Calculated properties

* pristine β-Si₃N₄(0001), W atom (in F4W; bonded to 4 F, and to N of the surface) of reacted WF6 (split into F4W (on N and Si) and 2 × F (on Si)), at a coverage of 0.67/nm²: r²SCAN+rVV10 (remark: the surface is metastable, as it has a lower form; other products may be lower) W-F bond length (min) 1.82 Å, largest bond length d(W–F) 2.10 Å, adsorbate–substrate bond distance d(W–N) 1.72 Å, height above the topmost non-hydrogen atom of the adsorbate-free surface 1.6 Å
* Al₂O₃(0001) (α phase, clean surface), W atom (bonded to 6 F, and to O of the surface) of intact adsorbed WF6, at a coverage of 0.73/nm²: r²SCAN+rVV10 (remark: partly dissociated, with a bond stretched by over 18%; at best metastable, as a reacted form is lower; a bond of the surface opens) W-F bond length (min) 1.85 Å, largest bond length d(W–F) 2.22 Å, adsorbate–substrate bond distance d(W–O) 1.86 Å, height above the topmost non-hydrogen atom of the adsorbate-free surface 2.4 Å